Relaxed structures from a DFT study of a free-standing (0001) film of 6 cation layers cut from wurtzite (P63mc) AlN; 2×2 cell, with 1 × (F⁻ added on the positive face and H⁺ added on the negative face) per 33 Å² cell, faces named by its polarization as cut

They can include metastable forms, forms that only their symmetry keeps from distorting, and reference structures, such as a clean host or a free molecule. Many lattices were held, and may come from another functional. Learned potentials proposed many of the starting structures, and made any amorphous part.

A film (24 Al, 1 F, 1 H and 24 N atoms), relaxed in r2SCAN+rVV10:
50
Lattice="6.2034 0 0 3.1017 5.3723 0 0 0 30.1" pbc="T T F"
H 6.401 3.436 7.019
N 6.234 3.56 8.024
N 1.56 0.904 8.235
N 4.667 0.904 8.152
Al 4.642 4.521 8.191
N 3.139 3.592 8.527
Al 3.133 1.716 8.597
Al 6.193 1.726 8.634
Al 7.744 4.557 8.619
Al 3.137 3.595 10.46
N 6.193 1.819 10.597
N 7.719 4.489 10.607
N 3.115 1.78 10.657
Al 4.655 0.905 11.144
Al 1.551 0.962 11.1
N 4.641 4.462 11.056
Al 6.269 3.548 11.209
Al 4.585 4.461 12.964
N 1.525 0.935 13.13
N 4.657 0.898 13.118
N 6.213 3.564 13.165
N 3.117 3.603 13.629
Al 3.088 1.737 13.658
Al 6.194 1.788 13.713
Al 7.694 4.512 13.702
Al 3.151 3.607 15.517
N 3.102 1.749 15.673
N 6.193 1.787 15.674
N 7.721 4.499 15.69
Al 1.553 0.949 16.235
Al 4.642 0.894 16.246
Al 6.248 3.558 16.242
N 4.622 4.46 16.198
Al 4.585 4.443 18.085
N 4.646 0.899 18.176
N 1.539 0.931 18.266
N 6.224 3.561 18.27
N 3.118 3.597 18.737
Al 3.112 1.752 18.787
Al 6.174 1.777 18.77
Al 7.722 4.515 18.786
N 6.166 1.774 20.719
Al 3.126 3.602 20.689
N 3.094 1.735 20.759
N 7.697 4.508 20.759
Al 1.532 0.85 20.997
Al 6.149 3.596 20.992
N 4.618 4.462 21.25
Al 4.626 0.886 21.418
F 4.729 0.946 23.081

A film (24 Al, 1 F, 1 H and 24 N atoms), relaxed in r2SCAN+rVV10:
50
Lattice="6.2034 0 0 3.1017 5.3723 0 0 0 30.3" pbc="T T F"
H 4.829 0.794 6.999
N 4.686 0.877 8.011
N 6.206 3.581 8.072
Al 3.093 1.797 8.283
N 1.576 0.905 8.553
N 3.107 3.556 8.553
Al 6.192 1.881 8.662
Al 4.737 4.429 8.661
Al 7.672 4.443 8.662
Al 1.547 0.913 10.589
N 6.131 1.824 10.596
Al 3.085 3.578 10.588
N 7.69 4.525 10.596
N 4.674 4.466 10.674
N 3.066 1.812 11.113
Al 4.713 0.862 11.302
Al 6.192 3.59 11.272
Al 3.034 1.832 13.077
N 4.673 0.885 13.177
N 6.208 3.58 13.158
N 1.566 0.927 13.682
N 3.083 3.555 13.682
Al 4.691 4.456 13.814
Al 6.139 1.826 13.853
Al 7.693 4.517 13.853
Al 1.592 0.926 15.71
Al 3.097 3.534 15.71
N 6.15 1.829 15.759
N 4.695 4.454 15.77
N 7.696 4.507 15.759
N 3.073 1.809 16.324
Al 4.712 0.863 16.461
Al 6.196 3.588 16.45
Al 3.038 1.83 18.264
N 6.207 3.582 18.327
N 4.687 0.878 18.355
N 1.568 0.919 18.847
N 3.092 3.559 18.847
Al 6.165 1.822 19.006
Al 4.692 4.457 19.009
Al 7.71 4.498 19.005
Al 1.606 0.926 20.903
N 6.153 1.826 20.935
Al 3.105 3.522 20.903
N 7.701 4.507 20.935
N 4.697 4.454 20.951
Al 4.613 0.921 21.334
N 3.083 1.804 21.439
Al 6.191 3.591 21.639
F 6.267 3.548 23.301

A film (24 Al, 1 F, 1 H and 24 N atoms), relaxed in r2SCAN+rVV10:
50
Lattice="6.2034 0 0 3.1017 5.3723 0 0 0 29.7" pbc="T T F"
H 4.661 0.902 7.002
N 4.645 0.892 8.025
N 1.526 0.886 8.136
N 6.182 3.567 8.136
Al 4.666 4.486 8.107
N 3.117 3.592 8.458
Al 3.051 1.731 8.567
Al 6.226 1.805 8.572
Al 7.676 4.464 8.567
Al 3.149 3.61 10.39
N 6.182 1.78 10.544
N 3.127 1.761 10.554
N 7.741 4.516 10.554
N 4.628 4.464 11.028
Al 4.659 0.901 11.149
Al 1.551 0.953 11.061
Al 6.253 3.555 11.061
Al 4.606 4.451 12.916
N 1.543 0.936 13.089
N 4.659 0.9 13.083
N 6.233 3.557 13.089
Al 3.098 1.735 13.644
N 3.13 3.599 13.586
Al 7.703 4.504 13.645
Al 6.205 1.793 13.661
Al 3.165 3.619 15.467
N 3.118 1.759 15.646
N 6.19 1.785 15.626
N 7.734 4.509 15.646
N 4.631 4.466 16.147
Al 4.647 0.894 16.23
Al 1.558 0.957 16.187
Al 6.259 3.559 16.187
Al 4.632 4.466 18.039
N 4.637 0.888 18.237
N 1.554 0.959 18.16
N 6.259 3.555 18.16
Al 6.217 1.8 18.725
Al 3.067 1.783 18.767
N 3.19 3.634 18.786
Al 7.729 4.453 18.767
N 6.154 1.763 20.625
Al 3.245 3.665 20.741
N 3.065 1.778 20.785
N 7.724 4.453 20.785
Al 4.606 0.87 20.876
Al 1.501 1.001 21.42
Al 6.268 3.487 21.42
N 4.711 4.512 21.497
F 7.25 2.397 22.698

A film (24 Al, 1 F, 1 H and 24 N atoms), relaxed in r2SCAN+rVV10:
50
Lattice="6.2034 0 0 3.1017 5.3723 0 0 0 30" pbc="T T F"
H 6.163 3.544 7.014
N 3.028 3.628 8.015
N 6.144 3.612 8.036
Al 3.057 1.865 8.195
N 4.574 0.941 8.297
N 1.502 0.956 8.5
Al 4.534 4.455 8.545
Al 6.09 1.826 8.617
Al 7.745 4.511 8.562
Al 1.569 0.903 10.434
N 4.617 4.425 10.497
N 7.707 4.432 10.488
N 6.171 1.809 10.768
Al 4.579 0.833 10.994
N 3.022 1.782 11.022
Al 3.058 3.622 11.118
Al 6.167 3.666 11.129
Al 6.225 1.732 12.914
N 4.664 0.814 12.989
N 3.087 3.625 13.039
N 6.205 3.586 13.031
Al 3.083 1.764 13.092
N 1.509 0.876 13.488
Al 4.641 4.38 13.669
Al 7.759 4.466 13.668
Al 1.564 0.963 15.408
N 4.672 4.453 15.582
N 7.771 4.482 15.578
N 3.143 1.814 15.672
Al 4.616 0.891 16.148
N 6.254 1.784 16.074
Al 3.127 3.572 16.157
Al 6.216 3.649 16.182
Al 6.307 1.753 17.979
N 3.139 3.606 18.087
N 4.676 0.877 18.192
N 6.244 3.622 18.161
N 1.564 0.913 18.643
Al 3.161 1.835 18.657
Al 4.673 4.443 18.711
Al 7.814 4.466 18.688
Al 1.563 0.933 20.593
N 3.192 1.839 20.647
N 7.82 4.471 20.632
N 4.697 4.435 20.676
Al 4.741 0.929 20.866
Al 6.256 3.551 20.945
N 6.272 1.788 21.16
Al 3.161 3.58 21.323
F 3.056 3.624 22.986
